First-principles data

Compound & Symmetry & Case & Functional & Remark & Result & experiment \\
\hline
BaCaFeN$_{2}$ & No. 12 & - & PET-OMat-S (machine-learned potential) & - & mean atomic volume 20 Å^3/atom & - \\
CdFeRh$_{4}$Al$_{2}$ & No. 123 & - & DFT-LDA & - & calculated E$_{gap}$ 0.0 eV & - \\
ordered Mg$_{0.5}$Cd$_{0.5}$CN$_{2}$ & No. 166 & - & GGA-PBEsol & without LO-TO splitting & highest optical phonon frequency at Γ 2244 cm⁻¹ & - \\
BaMgAg$_{2}$V$_{2}$O$_{8}$ & No. 147 & +0.8% [0001] uniaxial strain & PBE0 & - & calculated direct band gap 5.389 eV & - \\
BaPd$_{2}$Cd & No. 59 & - & SevenNet-l3i5 (machine-learned potential) & - & bulk modulus B 34 GPa & - \\
ordered In$_{0.8}$Ga$_{0.2}$N & No. 82 & +2.4% (001) biaxial strain & GGA-PBEsol & - & E$_{strained}$ − E$_{unstrained}$ 7.404 meV per atom; mean biaxial stress (tension positive) 3.333 GPa & - \\
Hf2SnSSe5 & P3m1 & +2% biaxial strain in the (0001) plane & PET-OMAD-S+D3(BJ) (machine-learned potential) & - & E$_{strained}$ − E$_{unstrained}$ 7.313 meV per atom; mean biaxial stress (tension positive) 2.512 GPa & - \\
FeNi$_{9}$Cu$_{2}$ & No. 123 & -1.2% [001] uniaxial strain & r²SCAN & - & unit cell dimension a 3.529 Å; unit-cell parameter c 10.35 Å; ρ 9.163 g/cm^3; mean distance to the closest neighbouring atom 2.463 Å; minimum first-shell coordination distance d$_{min}$ of Fe 2.462 Å; distance from iron to the furthest atom in its first coordination sphere 2.495 Å & - \\
MgZn3S3Te & P3m1 & +2.25% shear strain between [0001] and [1-100] & GGA-PBEsol & - & conduction-band effective mass 0.16 m_e & - \\
WPb$_{3}$S$_{4}$Se$_{4}$ & No. 160 & - & HSE & - & calculated direct band gap 0.805 eV & - \\
C4H5BrN2O & P-1 & -2% biaxial strain in the (001) plane & rVV10 & - & calculated direct band gap 3.646 eV & - \\
monosilane & No. 15 & at 4 GPa & HSE06+D3 & doubtful: two programs disagree under rev-vdW-DF2 & unit cell dimension a 7.425 Å; cell parameter along the b axis 3.870 Å; unit-cell parameter c 7.186 Å; volume change -32.71 % & - \\
ZrNi2In5 & I4/mmm & +1.5% biaxial strain in the (001) plane, other dimensions held & r²SCAN & - & calculated E$_{gap}$ 0.0 eV & - \\
ZrPtSn$_{2}$S$_{8}$ & No. 12 & - & r²SCAN & - & ρ 4.716 g/cm^3; mean distance to the closest neighbouring atom 2.474 Å; unit cell dimension a 12.51 Å; cell parameter along the b axis 7.390 Å; unit-cell parameter c 7.130 Å; lattice angle β of the conventional cell 123.5 ° & - \\
Mo$_{3}$VS$_{8}$ & No. 187 & -1.5% (0001) biaxial strain & rev-vdW-DF2 & - & ε$_{zz}$ (z normal to the (0001) plane) 0.652 % & - \\
NbW3SSe7 & P3m1 & - & HSE06+D3(BJ) & - & electronic DOS in a window of about ±0.4 eV centered on the Fermi energy 0.167 states/eV per atom & - \\
ordered Rb$_{2.5}$Li$_{0.5}$Sb$_{0.5}$As$_{0.5}$ & No. 160 & in the K$_{5}$LiSbAs lattice & HSE & - & calculated E$_{gap}$ 1.3 eV & - \\
ordered PbSe$_{0.6}$Te$_{0.4}$ & No. 166 & - & MACE-MPA-0 (machine-learned potential) & - & E$_{f}$ -0.5 eV atom⁻¹ & - \\
Ga2Te3 & I41md & on the lattice of Al2Te3 & r2SCANh & - & calculated E$_{gap}$ 1.7 eV & unstrained Ga2Te3 (F-43m): band gap 1.1 eV (298 K) \\
C4H6N2O4 & P-1 & at 3 GPa & DFT-LDA & doubtful & conduction-band effective mass 4.12 m_e & - \\
YSiGe & No. 194 & - & r²SCAN & - & unit cell dimension a 4.230 Å; unit-cell parameter c 7.889 Å; ρ 5.151 g/cm^3; mean distance to the closest neighbouring atom 2.675 Å & - \\
MoZr$_{2}$Se$_{3}$Te$_{3}$ & No. 156 & - & HSE & doubtful: it includes the strain energy of another functional's geometry & E$_{f}$ -0.9 eV atom⁻¹ & - \\
ordered Ba$_{0.5}$Sr$_{0.25}$Ca$_{0.25}$Te & No. 10 & - & N12 & doubtful & conduction-band effective mass 0.36 m_e & - \\
Zr6CN4O & C2 & +3% biaxial strain in the (001) plane & GGA-PBEsol & - & mean atomic volume 12 Å^3/atom & - \\
InTlF$_{6}$ & No. 148 & - & GGA-PBEsol & - & C$_{33}$ 53.06 GPa; C$_{44}$ 31.38 GPa; VRH Poisson's ratio 0.138; polycrystalline longitudinal elastic wave velocity v$_{l}$ 2.571 km/s; isotropic aggregate V$_{S}$ 1.667 km/s; Debye temperature from elastic constants 217.8 K & - \\
Pb$_{2}$GeCl$_{6}$ & No. 166 & - & DFT-LDA & - & directional harmonic mean hole mass ⟨1/m$_{h}$*⟩⁻¹ 1.793 m_e & - \\
Ru$_{2}$RhAl$_{3}$ & No. 123 & - & HSE & - & electronic DOS in a window of about ±0.2 eV centered on the Fermi energy 0.308 states/eV per atom & - \\
ordered Ba$_{0.5}$Sr$_{0.5}$In$_{2}$O$_{4}$ & No. 6 & at 8 GPa & DD-RSH-CAM & - & calculated E$_{gap}$ 5.1 eV & - \\
Mo5CuAl4 & P4/mmm & - & r²SCAN & - & mean atomic volume 15 Å^3/atom & - \\
C$_{8}$H$_{18}$As$_{2}$O$_{4}$ & No. 12 & - & DFT-LDA & - & calculated direct band gap 4.130 eV & - \\
TiReS$_{4}$ & No. 164 & - & DFT-LDA & - & electronic DOS in a window of about ±0.4 eV centered on the Fermi energy 0.633 states/eV per atom; maximum spin magnetic moment on a single atom 0.000 μB & - \\
manganese(II) hexafluorotitanate & No. 148 & - & GGA-PBEsol & - & maximum spin magnetic moment on a single atom 4.496 μB & - \\